- Hf2N2O (I4/mmm), P substituting for O, 1 in 5: HSE06 calculated widest band gap in the vicinity of the Fermi level 1.138 eV, calculated HOMO-LUMO energy gap ΔEHL 0.882 eV, cell spin magnetic moment 1 Bohr magnetons, maximum local spin moment 0.341 Bohr magnetons
- trigonal ZnO (P3m1), silver atom occupying a zinc lattice site (site 6 of 6), with 16.7% silver: HSE06 calculated widest band gap in the vicinity of the Fermi level 0.543 eV, calculated HOMO-LUMO energy gap ΔEHL 0.000 eV, cell spin magnetic moment 1 Bohr magnetons, maximum local spin moment 0.583 Bohr magnetons; vs experimental value: undoped ZnO (phase not stated): band gap = 3.2 eV (probably optical gap)